Simulation summary

[r2SCAN+rVV10 shifted to the HSE06 gap] C42H22N8O2 in No. 5: index of refraction along b at a wavelength of 589 nm = 1.63, refractive index at 589 nm nearly normal to the bc plane = 2.00, 589 nm refractive index for polarization 5° off the c-axis = 2.20
[r2SCAN] La2Pd3AgSn4 in P-4m2: n(Ag 4d) per atom summed over filled states = 9.7, Ag 4d-band center vs. EF (occupied states) = -5.24 eV, n(Sn 5s) per atom summed over filled states = 1.4, Sn 5s-band center vs. EF (occupied states) = -7.64 eV, n(Sn 5p) per atom summed over filled states = 2.8, Sn 5p-band center vs. EF (occupied states) = -2.78 eV